First-principles data

HSE06@PBE gives the (11-20) facet of hexagonal lanthanum oxide (9.8 Å thin film) a calculated bandgap energy of 4.0 eV. Experiment gives bulk La2O3 (P-3m1) a band gap of 5.5 eV. HSE06@PBE predicts that alpha-germanium selenide (Pnma) has a calculated bandgap energy of 1.2 eV. When it is measured, the band gap is 1.16 eV (orthorhombic). optB88-vdW predicts that the (100) surface of tetragonal WSi2 (I4/mmm) (9.7 Å film) has a calculated bandgap energy of 0.0 eV. In experiments on WSi2 (hexagonal, P6222), the band gap is 0.4 eV (film, resistivity vs temperature). PBE0@PBE gives the (010) surface of Zn4S3Se (Cm) (9.6 Å film) a calculated bandgap energy of 4.3 eV. GGA-PBE predicts that ordered Al0.75In0.25N (P3m1) has a calculated bandgap energy of 1.3 eV. GGA-PBEsol predicts that Ba3SiO5 (I4/mcm) has a calculated bandgap energy of 3.4 eV. r2SCAN meta-GGA gives fluorite-type platinum dialuminide (Fm-3m) a calculated bandgap energy of 0.0 eV. In the lab, it shows a band gap of 0 eV (a metal, no gap). GGA-PBE gives the (0 1 0) facet of ordered ScTa0.5Nb0.5O4 (Cmmm) (3.5 Å thin film) a calculated bandgap energy of 2.2 eV.